| Crystal | System | Method | Remark | C 1s binding energy (referenced to the Fermi level, calibrated to one measured line) [eV] |
|---|---|---|---|---|
| Ru(0001) with one fcc-bound H atom per top-layer Ru atom | C atom (in a molecule with no bond to the surface; bonded to 3 C) of intact adsorbed benzaldehyde, adsorbed at an areal density of 0.99/nm² | PBEsol ΔSCF on r2SCAN+rVV10 geometries | its lab check passed, but had no case like this; a charge-transfer final state, so the main line may lie higher | 284.31 |